Simulation summary

LC-ωPBE-D3(BJ)/SMD//B3LYP-D4 predicts that aqueous Hf-O scission with H3PO4 as the etching species (Hf(OH)3-OHf(OH)3 cluster for HfO2) (extra explicit waters: 4, etchant: 1 M, path: new group binds to the metal first) (remark: this method missed its lab check; includes the metal's uptake of water; the metal may hold too few waters; forms with a further bridge, which can be much lower, were left out) has a Gibbs energy of the reactant complex relative to the separated reactants (25 °C) of -152.3 kJ/mol, a Gibbs energy of the first transition state relative to the separated reactants (Hf-O forms, 25 °C) of -109.1 kJ/mol, a Gibbs energy of the first intermediate relative to the separated reactants (with the bond whole and a new group other than water on the metal, 25 °C) of -166.5 kJ/mol, a Gibbs energy of the second intermediate relative to the separated reactants (with the bond whole and a new group other than water on the metal, 25 °C) of -118.8 kJ/mol, a Gibbs energy of the third transition state relative to the separated reactants (Hf-O breaks, 25 °C) of -113.9 kJ/mol and a Gibbs energy of the product complex relative to the separated reactants (25 °C) of -149.3 kJ/mol.

r2SCAN on HSE06 geometries predicts that a complex of a C-for-O substitution and a Nb-for-Hf substitution in baddeleyite-type hafnium dioxide (charge 0, spin 1/2, on the O site with 4 Hf at a mean 2.20 Å, about C1 symmetry, nucleus: O with 1 Nb at 2.03 Å and 2 Hf at 2.08 to 2.13 Å, 2.73 Å from the atom with the most spin) (remark: this charge is never the stable one; in a test radical the isotropic part was over 25% off the all-electron value) has an isotropic ¹⁷O hyperfine coupling a of -6.99 MHz and an axial ¹⁷O hyperfine coupling b (A∥ = a + 2b) of -3.13 MHz.

ωB97X-D3(BJ) predicts that the gas-phase ligand exchange Cu(P(CH3)3)(acac) + Zn(C2H5)2 → Cu(P(CH3)3)(C2H5) + Zn(C2H5)(acac) (acac: acetylacetonate) has a Cu-C distance (new bond in the first product) of 1.95 Å, a Cu-C Mayer bond order (new bond in the first product) of 1.00, a Hirshfeld charge on the Cu in the first product of 0.19 e, a Zn-O distance (new bond in the second product) of 1.95 Å, a Zn-O Mayer bond order (new bond in the second product) of 1.01 and a Hirshfeld charge on the Zn in the second product of 0.51 e.

one-shot HSE06 on r2SCAN+rVV10 orbitals and geometries gives a polar o-phase (Pca21) ZrO2 (001) film with 6 layers of metal ions and vacuum on both sides (polar axis along c, 1×2 supercell, positive face with 2 added OH⁻ and negative face with 2 added H⁺, 1 substitutional La on Zr and 1 interstitial H per 53 Å² cell, dopants in the outermost cation plane on the positive side) (remark: not checked against measurements) a solution energy (taking up hexagonal La2O3 and H2O and giving off monoclinic ZrO2) of -1.637 eV per La.

r2SCAN+rVV10 gives polar o-Hf0.75Zr0.25O2 with 6.25% of the cations replaced by Ca and 3.12% of the O sites left vacant as compensation (zero pressure, single Hf23Zr7Ca2O62 SQS realization, lowest switching path found with all atoms free to move independently, 32 f.u.) a volume per cation site (at the transition state) of 33.32 Å³ and a calculated band gap (at the transition state) of 4.11 eV.

PBEsol ΔSCF on r2SCAN+rVV10 geometries predicts that a surface Ti atom (bonded to 5 O, and to I of the adsorbate; 0.8 Å below the adsorbate-free surface's top heavy atom; one of 2 alike) beside intact adsorbed SiH2I2 on bare anatase-phase TiO2 (101) substrate (θ = 0.86 nm⁻²) (remark: its lab check passed, but had no case like this; its calibration, in a metal, may not carry over; at best metastable, as a reacted form is lower; less sure for a transition metal in a compound) has a core-level Ti 2p3/2 binding energy (from the vacuum level of the adsorbate-free surface, calibrated to one measured line) of 462.84 eV.

RPBE//rev-vdW-DF2 gives the reaction Ru(tmm)(CO)3* → Ru(CH2C(CH)CH2)(CO)3* + H* on Al-terminated RuAl(100) precovered with 22.3 Ru per nm² (1.61 nm² cell, tmm: trimethylenemethane) (remark: the program warned about an electronic state; the search may have missed a lower arrangement of the layer; it binds differently on the clean surface) an energy of the transition state less that on the clean surface, both relative to the gas of -3.61 eV.

DD-PBE0 on HSE06 geometries predicts that a Tc-for-Al substitution in α-aluminium oxide (R-3c) (charge 0, spin 1, about C1 symmetry, nucleus: Al with 6 O at 1.85 to 1.99 Å, 3.53 Å from the atom with the most spin) (remark: the isotropic part lacks core polarization) has an isotropic ²⁷Al hyperfine coupling a of 6.10 MHz and an axial ²⁷Al hyperfine coupling b (A∥ = a + 2b) of 0.81 MHz.

LAK on r2SCAN geometries predicts that a Ga atom (bonded to 4 O; to 5 O without the defect; 3.90 Å from the defect) at an O vacancy (charge 0; the missing O was bonded to 1 In and 3 Ga; nearest metals Ga at 1.4 Å, In at 2.0 Å, Ga at 2.3 Å, Ga at 2.6 Å and Ga at 3.5 Å) in amorphous 1:2:1 indium-gallium-zinc oxide (remark: such values missed their lab check; a learned potential made the glass) has a quadrupole coupling C_Q of ⁷¹Ga of 16.3 MHz.

G0W0@ωB97X-D3(BJ)//ωB97X-D3(BJ) predicts that gaseous Mo(NtBu)Br (name: bromo(tert-butylimido)molybdenum) (remark: not checked against measurements) has a binding energy of occupied level 7 (counted from the highest, with levels of like energy grouped) of 10.7 eV, a binding energy of occupied level 8 (counted from the highest, with levels of like energy grouped) of 11.1 eV, a binding energy of occupied level 9 (counted from the highest, with levels of like energy grouped) of 11.4 eV, a binding energy of occupied level 10 (counted from the highest, with levels of like energy grouped) of 12.7 eV, a binding energy of occupied level 11 (counted from the highest, with levels of like energy grouped) of 13.2 eV and a binding energy of occupied level 12 (counted from the highest, with levels of like energy grouped) of 13.5 eV.

ωB97M-V/SMD//B3LYP-D4 with 12 explicit outer waters gives the dication [Mo(C2H3O2)(H2O)5]²⁺ in water (octahedral, quartet, ligand bound by 1 carboxyl O; ligand, in any protonation state: acetate) a total intrinsic atomic orbital charge on the outer waters of 0.67 e.

HSE gives Pd on Ge's site in Ge4Se3S (P-1) (an ordered alloy, on the 2i site with 1 S + 2 Se neighbours at a mean 2.53 Å) a distance from the Pd atom to its nearest neighbour, S (charge 0) of 2.43 Å, a displacement of the Pd atom from the lattice site (charge 0) of 1.30 Å, a distance from the Pd atom to its nearest neighbour, S (charge -1) of 2.48 Å, a displacement of the Pd atom from the lattice site (charge -1) of 1.30 Å, a distance from the Pd atom to its nearest neighbour, Se (charge -2) of 2.51 Å and a displacement of the Pd atom from the lattice site (charge -2) of 1.03 Å.

r2SCAN+rVV10 gives Cl-adsorbed Ru(10-10) (θ = 6.5 Cl/nm², initially adsorbate-free surface) (0.92 nm² supercell) (remark: from a provisional projection; r2SCAN+rVV10's magnetism here may be an artefact) a mean ICOHP of the intact back bonds to Ru before the modification (surface Ru bonded to 1 Cl of the added atoms) of -1.60 eV and a mean ICOHP of the intact back bonds to Ru after the modification (surface Ru bonded to 1 Cl of the added atoms) of -1.54 eV.

r2SCAN with half a core hole predicts that an O atom (neighbours Ga at 1.80 Å (which has 5 O), Zn at 2.00 Å (5 O), In at 2.12 Å (5 O); 3.04 Å from the defect) at an O vacancy (charge +2; the missing O was bonded to 2 Ga and 1 Zn; nearest metals Ga at 1.9 Å, Zn at 2.1 Å, Ga at 2.6 Å, Ga at 3.2 Å and Zn at 3.3 Å) in amorphous 1:3:2 indium-gallium-zinc oxide (broadening = 1 eV, energy calibrated to expt. ZnO peak) (remark: such values missed their lab check; a learned potential made the glass) has an onset of the O K-edge absorption (where the cross-section reaches 0.25 Mb) of 531.46 eV, a centroid of the O K-edge absorption (over 528 to 548 eV) of 538.64 eV, a peak energy of the O K-edge absorption (1st of 2 peaks) of 535.5 eV and a peak energy of the O K-edge absorption (2nd of 2 peaks) of 539.6 eV.

DFT-LDA predicts that a coherent, periodic (001) multilayer of perovskite-phase SrTiO3 and CaTiO3 (3/1 cation-layer sequence, fully relaxed, Pmc2₁ symmetry, pseudocubic axes ordered a ≤ b) (remark: not checked against measurements; the cell is polar, so this may be a frozen ferroelectric's response; omits the quantum motion that keeps real SrTiO3 non-polar) has an ionic polarization from formal charges of 8.5 μC/cm².

LAK on r2SCAN geometries predicts that Ge-doped BP (F-43m, 3.12% of P sites substituted, 1.3×10²¹ cm⁻³) (neutral dopants in a periodic supercell, undoped r2SCAN lattice parameters, without SOC) (remark: the same calculation in HSE06 missed its lab check) has a calculated change in the band gap (undoped host with as many holes in jellium) of 0.021 eV, an optical effective mass (undoped host with as many holes in jellium) of 0.420 m_e and a unscreened plasma energy (undoped host with as many holes in jellium) of 2.10 eV.

r²SCAN gives an O atom (bonded to 2 In and 1 Ga; 3.24 Å from the defect) at an O vacancy (charge +2; the missing O was bonded to 1 In and 3 Ga; nearest metals Ga at 1.8 Å, Ga at 2.3 Å, In at 2.8 Å, Ga at 3.2 Å and Ga at 3.5 Å) in amorphous indium gallium oxide with an atomic In:Ga ratio of 1:2 (remark: not checked against measurements; a learned potential made the glass; without the cell's charged background, about 0.2 eV higher per unit of positive charge; with the core hole its sign may differ) an initial-state O 1s binding-energy shift (relative to its element's mean in the defect-free film) of -0.29 eV and an initial-state O 1s binding-energy shift (relative to the same atom without the defect) of -0.17 eV.

r²SCAN predicts that an O atom (bonded to 1 In and 2 Ga; 2.52 Å from the defect) at an O vacancy holding one H (charge +1; as H on metal; the missing O was bonded to 3 Ga; nearest metals Ga at 1.7 Å, Ga at 2.0 Å, Ga at 2.3 Å, Ga at 3.3 Å and In at 3.5 Å) in amorphous indium gallium oxide with an atomic In:Ga ratio of 1:1 (remark: not checked against measurements; a learned potential made the glass; without the cell's charged background, about 0.2 eV higher per unit of positive charge; with the core hole its sign may differ) has an initial-state O 1s binding-energy shift (relative to its element's mean in the defect-free film) of 0.30 eV and an initial-state O 1s binding-energy shift (relative to the same atom without the defect) of -0.20 eV.

HSE predicts that a complex of a vanadium-for-Si substitution and interstitial F in 4H-silicon carbide (P63mc) (most favourable atomic arrangement for each defect charge) (remark: not checked against measurements) has a relaxation volume (charge -2, Fermi level at the valence band top) of 14.6 Å³, a relaxation volume (charge -2, Fermi level at the conduction band bottom) of 13.9 Å³, a slope of the formation energy with tensile biaxial strain in the (001) plane (charge -2, Fermi level at the valence band top) of -312 meV/%, a slope of the formation energy with tensile strain under uniaxial stress along [100] (charge -2, Fermi level at the valence band top, minimum over orientations) of -129 meV/% and a slope of the formation energy with tensile strain under uniaxial stress along [100] (charge -2, Fermi level at the valence band top, maximum over orientations) of -112 meV/%.

r2SCAN with half a core hole gives an O atom (of a hydroxyl; neighbours Ga at 1.88 Å (which has 4 O), Zn at 1.96 Å (4 O); H at 0.993 Å; 0.99 Å from the defect) at interstitial H (charge +1; as a hydroxyl; nearest metals Zn at 2.4 Å, Ga at 2.4 Å, Zn at 2.5 Å, Zn at 2.7 Å and Ga at 2.9 Å) in amorphous gallium zinc oxide with an atomic Ga:Zn ratio of 1:2 (broadening = 1 eV, energy calibrated to expt. ZnO peak) (remark: not checked against measurements; a learned potential made the glass) a peak cross-section of the O K-edge absorption (1st of 3 peaks) of 0.59 Mb, a peak cross-section of the O K-edge absorption (2nd of 3 peaks) of 1.38 Mb and a peak cross-section of the O K-edge absorption (3rd of 3 peaks) of 1.33 Mb.

PBEsol at r2SCAN's lattice gives Be on Ga's site next to C on O's site in β-Ga2O3 (C2/m) (charge +1, at a 4-fold site of Ga, 4-fold site of Ga and a 3-fold site of O, C1 symmetry, local vibrational mode: the highest of 3, mainly a stretch of O-C) (remark: its lab check passed, but had no case like this) a harmonic wavenumber of 1433 cm-1.

HSE06//r2SCAN+rVV10 predicts that an isolated Ti atom adsorbed on diamond(111) capped by a full monolayer of H, one per top C atom (remark: the same calculation in r2SCAN+rVV10 missed its lab check on barriers; a barrier under about 0.01 eV isn't resolved) has a hopping diffusion barrier in the easiest direction of 0.004 eV.

r2SCAN molecular dynamics predicts that the recoil ejection of H from the surface of HCl-treated Si(110) (starting termination of one H per top Si, uptake of 4.8 HCl per nm²) (4.299 eV H recoil perpendicular to and away from the surface, site 0.81 Å below the outermost atom, 1 H–Si surface bond, cell area 1.25 nm², 0 K, one run) has a magnetic moment within the H's atomic spheres (at 1.92 fs) of 0.00 μB, a magnetic moment within the H's atomic spheres (at 4.11 fs) of 0.00 μB, a magnetic moment within the H's atomic spheres (at 6.99 fs) of 0.24 μB, a magnetic moment within the H's atomic spheres (at 11.06 fs) of 0.34 μB, a magnetic moment within the H's atomic spheres (at 18.39 fs) of 0.37 μB and a magnetic moment within the H's atomic spheres (at 25.87 fs) of 0.38 μB.

HSE predicts that B on La's site in hexagonal La2O3 (P-3m1) (remark: r2SCAN misplaces the host's 4f levels; the host's gap may be too narrow) has a transition level above valence band (0/-1) of 4.73 eV and a transition level below conduction band (0/-1) of 0.51 eV.